* tetragonal Zr2Ti3MoCu2 (P4mm, no. 99): r2SCAN+rVV10 signed distance to the hull of all other phases (positive above) 23 meV/atom